Calculated properties

Compound & Case & Functional & Remark & Result & experiment \\
\hline
HfBr$_4$ on a-Si$_3$N$_4$ with 4.3 NH$_2$ and 4.3 NH per nm² & coverage 0.86 per nm², reacted: split into HfBr3 (on N) and Br (on Si), 1 Br-Hf bond opened & rev-vdW-DF2//r2SCAN+rVV10 & not checked against measurements; one small patch, and a learned potential made the glass; the surface is metastable, as it has a lower form; other products may be lower & reactive chemisorption energy, gas-phase reference (negative = exothermic) -2.10 eV & - \\
an interstitial N2 molecule in amorphous In-Ga-Zn oxide (In:Ga:Zn = 2:1:3) & at a site beside a void where it rests at charge 0 as an N2 molecule, with N bonded to no metal, and N bonded to no metal, Fermi level at the conduction band minimum, against N2 gas & HISS & a learned potential made the glass; not checked against measurements; without dispersion; one site in one model & E$_{form}$, charge state 0 0.80 eV & - \\
L10 PtHg & crystal structure from r2SCAN & r2SCAN + Boltzmann transport with a constant relaxation time & this method missed its lab check on Hall coefficients for a constant mean free path; the mean Hall coefficient's sign depends on the scattering that is assumed & ordinary Hall coefficient R$_0$ at 295 K in a weak field parallel to a (negative for electron-like carriers) -0.403 ×10⁻¹⁰ m³/C; ordinary weak-field Hall coefficient at 295 K with the field along the c axis (negative for electron-like carriers) 1.18 ×10⁻¹⁰ m³/C; direction-averaged ordinary low-field Hall coefficient R$_H$ at 295 K (negative for electrons) 0.126 ×10⁻¹⁰ m³/C & - \\
Co segregated to the coincidence interface between Cu(111) and Ru(0001) & areal solute density 1/0.72 nm⁻², commensurate 13:12 surface cells, θ = 16.1°, ε(Ru) = -2.7%, -2.7% & r²SCAN & this method missed its lab check; an idealized interface, with no sites tried inside the Ru; the conductor would break within itself first & Rice-Wang change in work of separation per solute atom, solute on the Cu fracture surface (negative if embrittling) 0.16 eV; ΔW$_{sep}$ (solute on the Cu fracture surface) 0.04 J m⁻² & - \\
hydroxylated monoclinic HfO$_2$($\bar{1}$11) with 2.3 terminal and 2.3 bridging OH/nm² & reaction O-H* + Hf(OMe)4 → O-Hf(OMe)3* + MeOH (first ligand exchange), in-plane supercell area 1.31 nm² & rev-vdW-DF2//r2SCAN+rVV10 & not checked against measurements & E$_{ads}$ before reaction (negative = bound) -3.52 eV; net reaction energy including product desorption, from separated reactants to separated products -2.10 eV; E$_{rxn}$ at the most stable site found (separated products vs. separated reactants) -2.55 eV; energy change from separated reactants to products still adsorbed on the surface -2.97 eV; E$_{des}$ of the gaseous product 0.87 eV & - \\
α-cristobalite SiO2(101) with 4.9 single silanols per nm² & reaction O-SiMe2(NMe2)* + NH2 → O-SiMe2(NMeCH2)* + NH3 (hydrogen abstraction by a radical; following O-H* + SiMe2(NMe2)2 → O-SiMe2(NMe2)* + HNMe2; the grafted Si is bonded to one O of the surface), 1.63 nm² cell & r2SCAN+rVV10 & not checked against measurements; depends on whether the radical takes a hydrogen bond & activation energy from the adsorbed state 0.09 eV; E$_{TS}$ − E(separated reactants) -0.03 eV; barrier for the back reaction of the adsorbed products 0.73 eV; effective energy barrier including the desorption step (largest climb from any state to any later state) 0.16 eV & - \\
Pd/InSe monolayer with one upper-face Se monovacancy (one Pd atom, no substrate) & - & r2SCAN+rVV10 & this method missed its lab check & adsorption energy at the most stable site, relative to the isolated atom (positive = bound) 5.27 eV; energy at the penetration transition state, referenced to the free atom -3.01 eV; lowest-energy-site energy with respect to bulk palladium -0.83 eV; saddle-point energy for Pd permeation through the sheet, relative to bulk Pd 1.43 eV & - \\
w-GaN:Lu with Lu at 16.7% of cation sites & (0001) film, biaxial strain ε = +2%, one quasi-random cation arrangement in a Ga$_{40}$Lu$_8$N$_{48}$ cell & r2SCAN+rVV10 & not checked against measurements & ε$_⊥$^S (static, E ⊥ c) 10.63; static dielectric constant parallel to c at constant strain, ε$_∥$^S 12.47 & - \\
the gas-phase dissociative electron attachment e⁻ + HfOCl2 → HfCl2 + O⁻ & - & PBE0-D3(BJ)//ωB97X-D3(BJ) & not checked against measurements & thermochemical reaction threshold ΔE(0 K) 5.79 eV & - \\
Si–N bond cleavage in the silicon nitride cluster model SiF$_3$-N(SiH$_3$)$_2$ by F⁻ with NH$_4$⁺ in aqueous solution & explicit solvation by 3 extra waters, 1 molar etchant in preassociated form, associative channel & PBE0-D3(BJ)/SMD//B3LYP-D4 & this method missed its lab check; no saddle was found, so a constrained structure stands in for it; in ωB97M-V/SMD it lies below a neighboring minimum, so is no barrier from that side & Gibbs free energy of the first transition state (Si-F bond formation) relative to the separated reactants at 25 °C 28.9 kJ/mol & - \\
elementary step Mo(CH$_3$)F$_5$* + H* → MoF$_5$* + CH$_4$* on Mo(111) & - & rev-vdW-DF2 & this method missed its lab check; a much lower path may exist; further bonds break past the saddle & transition-state energy relative to the separately adsorbed reactants 1.12 eV & - \\
silicon-I & tantalum at a substitutional site, most stable geometry for each charge state & DD-r2SCAN & - & (−1/0) CTL above the VBM 0.70 eV; pressure coefficient of the energy separation from the VBM up to the (0/-1) level -3 meV/GPa; d[E$_C$ − ε(0/-1)]/dP -14 meV/GPa & Si (Fd-3m): defect level below the conduction band 0.22 eV (for Ta, acceptor) \\